DFT results

Crystal; Theory; Remark; Heat of formation [eV atom⁻¹]
defect chalcopyrite CdGa2S4; PW91; doubtful: it includes the strain energy of another functional's geometry; -0.69